We ran r²SCAN on Sc3Ti [P63/mmc] and found that its formation energy is 0.08 eV/atom. We ran r²SCAN on La2Pd4InSb3 [P-4m2] and found that its formation energy is -0.96 eV/atom. We ran r²SCAN on Rb2LaPuO6 [Fm-3m] and found that its formation energy is -2.69 eV/atom. We ran r2SCAN+rVV10 on C19H15F3N2 [P-1] and found that its formation energy is -0.15 eV/atom.